With rev-vdW-DF2, we obtain for a 2D sheet of germanium carbide (GeC) (Imm2, #44) (thickness 1 layer) an average nearest-neighbour interatomic distance of 1.850 Å, a separation of the outermost nuclei along the surface normal of 6.093 Å, a cell parameter a of 2.726 Å and a cell parameter along the b axis of 3.158 Å. Calculations on a neutral Ag vacancy (site 1 of 2) in Ag3Sb (Pmmn) (32-atom cell, Ag-rich) with GGA-PBE yield an energy of formation of 0.04 eV. Calculations on the (100) face of Sr4As2O (I4/mmm, #139) (4.9 Å slab) with r²SCAN yield an electron affinity of 1.80 eV. With PET-OMat-S+D3(BJ) (machine-learned potential), we obtain for a sheet of AlCl3 (C2/m) (1 layer) a cleaving energy of 0.19 J/m2. With LDA, we obtain for NbWS3Te (P3m1, #156) (remark: doubtful) an electronic DOS in a window of about ±0.4 eV centered on the Fermi energy of 0.480 states/eV per atom. With PET-MAD-S 1.6 (machine-learned potential), we obtain for an As substitutional on Si in A15 trimolybdenum silicide (1/8 substitution) a substitutional energy of 0.88 eV. Calculations on the (100) face of PdAg3 (I4/mmm, #139) (10.3 Å slab) with r²SCAN yield an electronic DOS in a window of about ±0.2 eV centered on the Fermi energy of 0.263 states/eV per atom. With GGA-PBEsol, we obtain for the (11-20) face of MnAsO3 (R3m, #160) (8.2 Å slab) (remark: doubtful) an electronic DOS in a window of about ±0.2 eV centered on the Fermi energy of 0.096 states/eV per atom and a spin polarisation of the electronic states near the Fermi level of 98.25 %. Calculations on the (100) face of HfTiN (Pmn2_1, #31) (6.3 Å slab) with PW91 yield a WF of 2.71 eV. With WC, we obtain for the (0001) face of Au2Cu (P-3m1, #164) (20.1 Å slab) an electronic DOS in a window of about ±0.2 eV centered on the Fermi energy of 0.293 states/eV per atom. Calculations on pyrite-type SnO2 (Pa-3) with HSE03 yield a calculated band-gap energy of 1.79 eV. When SnO2 (P42/mnm) is measured, the band gap is 3.6 eV (bulk). With SevenNet-l3i5+D3(BJ) (machine-learned potential), we obtain for a 2D sheet of GaNbS2Se2 (Pm, #6) (thickness 1 layer) a cleaving energy of 0.48 J/m2. With SevenNet-l3i5+D3(BJ) (machine-learned potential), we obtain for a Ge substitutional on Al in InAlO3 (P6_3/mmc, #194) (1/6 substitution) a substitutional energy of 4.52 eV. Calculations on Bi3SbS2TeSe3 (Cm, #8) with r2SCAN+D3(BJ) yield a cell parameter a of 19.59 Å, a cell parameter along the b axis of 4.115 Å, a c-axis length of 7.130 Å, a ρ_calc of 6.852 g/cm3, an average nearest-neighbour interatomic distance of 2.826 Å and a β (conventional cell) of 96.87 °. Calculations on Ta2WMo2 (Fmmm, #69) with r²SCAN yield an electronic DOS in a window of about ±0.2 eV centered on the Fermi energy of 0.529 states/eV per atom. With r2SCAN+D3(BJ)-ATM, we obtain for the (001) face of B20 AuBe (11.6 Å slab) a surface energy σ of 1.36 J/m2. With LDA, we obtain for a 2D sheet of Nb5S8 (C2/m, #12) (thickness 1 layer) a calculated band-gap energy of 0.00 eV. With PET-OMat-S (machine-learned potential), we obtain for the (010) face of PdNiGeSi (Pmc2_1, #26) (5.9 Å slab) a surface energy σ of 1.30 J/m2. Calculations on the (110) face of CsCl-type YCu (12.3 Å slab) with GGA-PBE yield a surface energy σ of 1.07 J/m2. With PET-OMat-S+D3(BJ) (machine-learned potential), we obtain for a neutral Te interstitial in Hf4SSe6Te (Pm, #6) (relative to the pure elements, supercell of 24 atoms) an energy of formation of 2.66 eV. Calculations on the (110) face of fcc copper (7.5 Å slab) with WC yield a WF of 4.54 eV. Experiment gives it a work function of 4.7 eV (fcc, (110) face). Calculations on N substituting for S in Sn2SSe3 (P3m1) (1 in 4) with HSE yield a calculated gap between the highest occupied and lowest unoccupied levels of 0.366 eV, a net μ_spin per cell of 1 μ_B and a largest atomic spin magnetic moment of 0.535 μ_B. Calculations on a neutral missing Ta atom in monoclinic lanthanum tantalate (P2_1/c, #14) (24-atom host supercell) with GGA-PBE yield a mean outward relaxation of the nearest neighbours around the defect of -0.175 Å and a largest atomic shift in the host crystal of 1.371 Å. Calculations on a S substitutional on N (site 4 of 4) in In3GaN4 (P3m1, #156) (1/16 substitution) with LDA (remark: doubtful: it includes the strain energy of another functional's geometry) yield a substitutional energy of 0.46 eV.